First-principles data

Task: estimate the r2SCAN+rVV10 result for Ba3BrN2Th [R3m].
Answer: enthalpy of formation -1.19 eV atom⁻¹

Q: What does r2SCAN+rVV10 give for β-Ta2N(10-10)/cubic ZnS(110)?
A: The smallest cross-interface atomic separation is 2.06 Å and the interfacial dipole is -0.0997 eV.

Q: What does r2SCAN+rVV10 give for cubic Fe(110)/orthorhombic CaZrO3(001), fit 2?
A: The smallest cross-interface atomic separation is 2.03 Å and the interfacial dipole is 2.45 eV.

Q: What does HSE06 + SOC give for In0.4375Ga0.5625As0.375Sb0.625/In0.1875Al0.8125As on In0.625Al0.375As(001)?
A: The conduction band offset ΔE_c (positive if lower in In0.4375Ga0.5625As0.375Sb0.625) is 0.393 eV, the valence band offset ΔE_v (positive if lower in In0.1875Al0.8125As) is 0.962 eV, the computed bandgap of In0.4375Ga0.5625As0.375Sb0.625 is 0.328 eV and the computed bandgap of In0.1875Al0.8125As is 1.68 eV.

Q: What does r2SCAN+rVV10 with HSE06 band edges give for tetragonal ZrO2(100) contacted by orthorhombic Pd3S(001) (remark: this method failed a lab check: a barrier's change between two metals on one substrate)?
A: The electron barrier height is 2.13 eV and the hole barrier height is 3.56 eV.

Q: What does r²SCAN give for ordered KBa0.5Ca0.5NbO4 [P-3m1]?
A: The magnetization M is 0.00 μB per atom.

Q: What does r2SCAN+rVV10 with HSE06 band edges give for the Mg(10-10)–1L WSi2N4 interface (remark: this method failed a lab check: a barrier's change between two contacts, against spectra)?
A: The electron barrier height is 0.440 eV and the hole barrier height is 2.25 eV.

Task: estimate the HSE06 + SOC result for InGaAs (In content 93.75%)/AlSb grown on In0.875Al0.125As(110).
Answer: conduction band offset ΔE_c (positive if lower in In0.9375Ga0.0625As) 1.16 eV, valence band offset ΔE_v (positive if lower in AlSb) -0.310 eV, computed bandgap of In0.9375Ga0.0625As 0.333 eV and computed bandgap of AlSb 1.18 eV

Q: What does r2SCAN+rVV10 give for fcc Cu(110)/cubic ScNiSb(110) (remark: this method failed a lab check: work of separation)?
A: The work of separation (WoS) is 2.67 J/m².

Q: What does dielectric-dependent PBE0 give for GaN with a Si0.7Sr0.3O1.7 overlayer (remark: a learned potential made the glass)?
A: The computed E_g (insulator) is 7.92 eV.

Q: What does r²SCAN give for Mo2C in contact with GaP(110)?
A: The interface energy per unit area is 1.24 J/m².

Task: estimate the r2SCAN+rVV10 result for cubic CaO(100)/tetragonal SnO(001).
Answer: work of separation (WoS) 0.296 J/m², smallest cross-interface atomic separation 3.65 Å and interfacial dipole -0.396 eV

Q: What does r2SCAN+rVV10 with HSE06 band edges give for an antifluorite K2Te(110)/cubic Cu3NbSe4(110) heterostructure?
A: The valence band offset ΔE_v (positive if lower in Cu3NbSe4) is 0.103 eV and the conduction band offset ΔE_c (positive if lower in Cu3NbSe4) is 0.736 eV.

Q: What does r2SCAN+rVV10 give for α-Al(100)/cubic RbCl(100) (remark: this method failed a lab check: work of separation)?
A: The work of separation (WoS) is 0.224 J/m².

Task: estimate the r2SCAN+rVV10 result for Fm-3m SrF2(111) on Pnma SrGd2O4(001).
Answer: work of separation (WoS) 0.855 J/m², smallest cross-interface atomic separation 2.40 Å and interfacial dipole -0.0129 eV

Task: estimate the r2SCAN+rVV10 result for Fm-3m NbC(100) on Pnnm Ti2Se(100).
Answer: work of separation (WoS) 2.51 J/m², smallest cross-interface atomic separation 2.00 Å and work function difference (NbC minus Ti2Se) -0.208 eV